{"formula": "(101)-oriented alpha-cristobalite SiO₂ with a silanol number of 4.9 OH/nm2 (all single silanols)", "case": "reaction O-SiH(NMe2)2* + OH → O-SiH(NMe2)(OH)* + NMe2 (ligand's substitution by a radical; following O-H* + SiH(NMe2)3 → O-SiH(NMe2)2* + HNMe2; the grafted Si is bonded to one O of the surface), A_cell = 1.63 nm²", "xc": "transition-state theory on HSE06-D3(BJ)//r²SCAN+rVV10 with a ωB97M-V cluster correction", "remark": "not checked against measurements; a higher saddle may lie on the way; an electron probably moves, or a bond changes, on adsorption; the products lie above the transition state; the surface has already gained unpaired spins", "lg(k/s⁻¹) for passage over the barrier from the adsorbed state at 100 °C": 10.2, "lg(k/s⁻¹) for passage over the barrier from the adsorbed state at 200 °C": 10.9, "lg(k/s⁻¹) for passage over the barrier from the adsorbed state at 300 °C": 11.3, "lg(k/s⁻¹) for passage over the barrier from the adsorbed state at 400 °C": 11.6}
{"formula": "β-Si3N4(0001) with 6.0 OH and 6.0 NH per nm²", "case": "etch step (*N)2(*NH)Si(OH) + H2O(g) + H2O(g) → (*N)(*NH)Si(OH)2 + *NH + H2O(g) (H2O breaking the Si-N back bond (to *N), with a second H2O as the proton's relay), 1.50 nm² cell", "xc": "transition-state theory on rev-vdW-DF2//r²SCAN+rVV10", "remark": "r2SCAN+rVV10 missed its lab check on barriers; the surface is metastable, as it has a lower form", "log10 of the rate constant in s⁻¹ for passage from the adsorbed state through the TS at 25 °C": -20.8, "log10 of the rate constant in s⁻¹ for passage from the adsorbed state through the TS at 250 °C": -7.1, "log10 of the rate constant in s⁻¹ for passage from the adsorbed state through the TS at 600 °C": 0.2}